DFT results

- NbSnS2 in P63/mmc, Se substituting for S, 1 in 16: PBE (remark: doubtful: it includes the strain energy of another functional's geometry) substitution energy 0.51 eV
- ordered Al₁.₅Ga₀.₅O₃ in R3, Pb replacing Al (site 2 of 3), 1 out of 12: RPBE+D3 (remark: doubtful: it includes the strain energy of another functional's geometry) substitution energy 7.73 eV